Computed values

When half-Heusler LuNiBi (F-43m, no. 216) ((001) plane strained biaxially by -1.5%) is calculated with r2SCAN, the volume per atom is 21 Å³/atom. We ran PBE on ordered Y3Ta0.5Nb0.5O7 (C2/m, no. 12) ((010) plane strained biaxially by -0.75%) and found that its volume per atom is 13 Å³/atom. When YScN2 (C2/m, no. 12) is calculated with LDA, the volume per atom is 12 Å³/atom. We ran PBE on Ba3HfTi2O9 (Pmm2) (-1.2% biaxial strain in the (100) plane) and found that its volume per atom is 14 Å³/atom.